Calculations on Mo3WSe8 (Imm2) with rVV10 yield an energy of formation of -0.56 eV per atom.
With GGA-PBEsol, we obtain for VSn2Se6 (P-31m) (remark: doubtful: it includes the strain energy of another functional's geometry) an energy of formation of -0.41 eV per atom.
With SevenNet-0 (machine-learned potential), we obtain for BaSbO3 (R-3) an energy of formation of -2.07 eV per atom.
With MACE-MPA-0 (machine-learned potential), we obtain for TaNbMo2As8 (Pm) an energy of formation of -0.39 eV per atom.
With DFT-LDA, we obtain for Y2ZnIn (P4/mmm) (remark: doubtful: it includes the strain energy of another functional's geometry) an energy of formation of -0.49 eV per atom.
With GGA-PBEsol, we obtain for HfTi7N8 (C2/m) an energy of formation of -1.94 eV per atom.
With PET-OMat-S (machine-learned potential), we obtain for MgAu5Cu4 (P4/mmm) an energy of formation of -0.17 eV per atom.
Calculations on Sn2PtSe6 (P-31m) with rVV10 yield an energy of formation of -0.35 eV per atom.
With PET-MAD-S 1.6 (machine-learned potential), we obtain for LuH3 (P-3c1) an energy of formation of -0.64 eV per atom.
Calculations on CaRhPtGa2 (P4/nmm) with r2SCAN meta-GGA yield an energy of formation of -0.90 eV per atom.
With MACE-MPA-0+D3(BJ) (machine-learned potential), we obtain for MgV2Cl6 (C2/m) (remark: not the ground state) an energy of formation of -1.56 eV per atom.
Calculations on CdHg3S2SeTe (Amm2) with r2SCAN meta-GGA yield an energy of formation of -0.30 eV per atom.
With r2SCAN meta-GGA, we obtain for KNaTaNbO6 (Pmmm) an energy of formation of -2.86 eV per atom.
With HSE06 hybrid DFT, we obtain for FeCoRh2As4 (Cc) (remark: doubtful: it includes the strain energy of another functional's geometry) an energy of formation of -0.27 eV per atom.
Calculations on HfCoAs (Pnma) with HSE06 hybrid DFT (remark: doubtful: it includes the strain energy of another functional's geometry) yield an energy of formation of -0.72 eV per atom.
With r2SCAN meta-GGA, we obtain for CeRuSi3 (I4mm) an energy of formation of -0.73 eV per atom.
With HSE06 hybrid DFT, we obtain for Sr8TeSe3H8 (C2/m) an energy of formation of -1.19 eV per atom.
With DFT-LDA, we obtain for Ga3AlB4N8 (Pm) (remark: doubtful: it includes the strain energy of another functional's geometry) an energy of formation of -1.03 eV per atom.
With SevenNet-l3i5 (machine-learned potential), we obtain for Rb2PdH4 (I4/mmm) an energy of formation of -0.28 eV per atom.
With HSE06 hybrid DFT, we obtain for Pd3Au3Ag3In5Sn (R3) an energy of formation of -0.28 eV per atom.
Calculations on Ta3NbNi4 (I4mm) with GGA-PBEsol yield an energy of formation of -0.23 eV per atom.
Calculations on Cu2Sn3Pb (Pn-3m) with PBEsol+D3 (remark: doubtful: it includes the strain energy of another functional's geometry) yield an energy of formation of 0.08 eV per atom.
With HSE06 hybrid DFT, we obtain for Mg3Pb4S3Se4 (R3m) an energy of formation of -0.91 eV per atom.
Calculations on AuSnBi (F-43m) with r2SCAN-L (remark: doubtful: it includes the strain energy of another functional's geometry) yield an energy of formation of 0.03 eV per atom.
Calculations on H3CdSI3 (P1) with DFT-LDA (remark: doubtful: it includes the strain energy of another functional's geometry) yield an energy of formation of -0.50 eV per atom.
With OFR2, we obtain for La2Ru4AlIn3B2 (I4mm) an energy of formation of -0.49 eV per atom.
With DFT-LDA, we obtain for Mg4MoW3N8 (Imm2) (remark: doubtful: it includes the strain energy of another functional's geometry) an energy of formation of -1.54 eV per atom.
Calculations on RbNaMgO2 (C2/c) with r2SCAN meta-GGA yield an energy of formation of -1.93 eV per atom.
With PET-MAD-S 1.6 (machine-learned potential), we obtain for SrCaAg3 (Cmcm) an energy of formation of -0.29 eV per atom.
Calculations on Ca2Cu2PAs (P-6m2) with r2SCAN meta-GGA yield an energy of formation of -0.97 eV per atom.
With HSE06 hybrid DFT, we obtain for KMnCl3 (potassium manganese chloride) (P4/mbm) (remark: not the ground state) an energy of formation of -1.79 eV per atom. When KMnCl3 (phase not stated) is measured, the formation enthalpy is -223.4 kcal/mol (298 K, solution calorimetry).
With r2SCAN meta-GGA, we obtain for Y6AsSb5 (C2/m) an energy of formation of -1.47 eV per atom.